r2SCAN meta-GGA predicts that monoclinic Ti6Ru6OsAl intermetallic (space group C2/m) has a volume of 14.3 Å³/atom.